First-principles data

Q: What does DFT-r2SCAN give for hexagonal barium nickelate (No. 186) (ε_[11-20] = +3%, uniaxial) (remark: doubtful; without LO-TO splitting)?
A: The maximum zone-center phonon frequency (no LO-TO splitting) is 645 1/cm.

Task: estimate the DFT-r2SCAN result for ThSi2-type yttrium disilicide (under biaxial strain of +1.5% in the (110) plane) (remark: without LO-TO splitting).
Answer: maximum zone-center phonon frequency (no LO-TO splitting) 411 1/cm

Task: estimate the rVV10 result for In2Al2SeTe3 (P3m1) (remark: without LO-TO splitting).
Answer: maximum zone-center phonon frequency (no LO-TO splitting) 344 1/cm

Task: estimate the PET-OMat-S (machine-learned potential) result for tetragonal Rh4FeGe3 (No. 123) (lattice fixed to that of FeCo4Ge3) (remark: without LO-TO splitting).
Answer: maximum zone-center phonon frequency (no LO-TO splitting) 278 1/cm